## Ag2 Ba2 Se3 (space group C2/m)
HSE06 results
average distance between Ba and its 11 nearest neighbours: 3.540 Å